First-principles data

Formula; Case; Functional; Remark; Result
free-standing (100) slab of tetragonal (P42/nmc) HfO2 with 8 cation layers; indexed with a = 3.6 Å, b = 3.6 Å, c = 5.2 Å, coverage of 3 NH3 per 37 Å² on each surface; r²SCAN+rVV10; "not checked against measurements; rough, as the bare film leaves this phase"; energy change from the bare film (per NH3 taken up, negative if favorable) -0.986 eV
freestanding ZrO2 membrane with (011) faces and 8 cation layers, derived from the polar oIII polymorph (Pca2_1); polar axis [001], H2O-covered surfaces (1 H2O/38 Å² each); one-shot HSE06 on r²SCAN+rVV10 orbitals and geometries; "the same calculation in r2SCAN+rVV10 missed its lab check; includes the effect of the field from its faces' net charge; it may have no barrier to the lower form; rough, as the bare film leaves this phase; only metastable"; energy change from the bare film (per H2O taken up, negative if favorable) -0.789 eV
freestanding Hf0.5Zr0.5O2 membrane with (001) faces and 6 cation layers, derived from the polar oIII polymorph (Pca2_1); c-axis polarization, Hf and Zr occupying alternate planes, 1×2 lateral cell, adsorbed F⁻ on the positive face and F on O sites on the negative face, each at a coverage of 3 per 53 Å²; HSE06 on r²SCAN+rVV10 geometries; "not checked against measurements; includes the effect of the field from its faces' net charge; it may have no barrier to the lower form; rough, as the bare film leaves this phase; only metastable"; energy change from the bare film (per pair of charges put on the faces, taking up HF and giving off H2O, negative if favorable) -2.194 eV